* Zn2SnSe4 (P-42m), neutral Zn interstitial, 28-atom cell: r2SCAN meta-GGA largest shift of a host atom 0.278 Å